[DFT (PBEsol)] rhombohedral Ga2Al3PSb4 in R3m, +4.5% shear deformation between [0001] and [11-20] (remark: without LO-TO splitting): highest Γ-point phonon frequency = 411 cm⁻¹